[r2SCAN meta-GGA] the (21-32) twin boundary in hcp Zr (remark: not checked against measurements): Griffith work of fracture of the perfect crystal on the boundary planes = 3.66 J/m2